DFT results

AlGaAs2 (space group Cm); TPSS; hole effective mass (harmonic mean over directions): 0.177 m0
AlGa3P4 (space group R3m); r²SCAN; hole effective mass (harmonic mean over directions): 0.256 m0
Sr2HfZrO6 (space group Fm-3m); GGA-PBEsol (remark: doubtful); hole effective mass (harmonic mean over directions): 1.245 m0
Li2SiO3 (space group Cmc21), -0.8% biaxial strain in the (100) plane; LDA; hole effective mass (harmonic mean over directions): 2.260 m0; E_strained − E_unstrained: 0.814 meV per atom; average in-plane stress (tensile positive): -1.350 GPa
Sc2In3Al2N7 (space group R3m), +0.5% uniaxial strain along [0001]; GGA-PBEsol; hole effective mass (harmonic mean over directions): 0.584 m0; E_strained − E_unstrained: 0.301 meV per atom; uniaxial tensile stress (negative in compression): 1.918 GPa
HgZnMg2STe3 (space group Pmm2); r²SCAN; hole effective mass (harmonic mean over directions): 0.540 m0
NbTaY2O8 (space group C2), -1.2% biaxial strain in the (010) plane; GGA-PBEsol; hole effective mass (harmonic mean over directions): 1.808 m0; E_strained − E_unstrained: 4.246 meV per atom; average in-plane stress (tensile positive): -4.486 GPa
γ-gallium selenide; MS2; hole effective mass (harmonic mean over directions): 0.274 m0 [measured: GaSe (phase not stated): hole mass 0.5 m_e (density-of-states, approximate value, p-type, Hall constant)]
BaCaLuAsO6 (space group P42/mmc), +2% biaxial strain in the (001) plane; GGA-PBE (remark: doubtful); hole effective mass (harmonic mean over directions): 1.333 m0; E_strained − E_unstrained: 9.287 meV per atom
InGa2AlO6 (space group R3); PBEsol+D3(BJ) (remark: doubtful); hole effective mass (harmonic mean over directions): 1.580 m0
GeSi11 (space group P-4m2), +1.2% biaxial strain in the (001) plane; GGA-PBE; hole effective mass (harmonic mean over directions): 0.204 m0; E_strained − E_unstrained: 2.957 meV per atom; average in-plane stress (tensile positive): 1.901 GPa
ZrHfGe2O8 (space group C2/m), on the lattice of HfZrTi2O8; vdW-DF2; hole effective mass (harmonic mean over directions): 1.159 m0
hafnium silicate (space group P-6m2), -3% biaxial strain in the (0001) plane; AM05; hole effective mass (harmonic mean over directions): 1.841 m0
Ge4SSe3 (space group Pm), +1% uniaxial strain along [010]; GGA-PBE (remark: doubtful); hole effective mass (harmonic mean over directions): 0.526 m0
Y2HfGeO7 (space group Cm), at 2.5 GPa; GGA-PBE (remark: doubtful); hole effective mass (harmonic mean over directions): 3.922 m0
MgBa2B6O12 (space group R-3); GLLB-SC; hole effective mass (harmonic mean over directions): 3.601 m0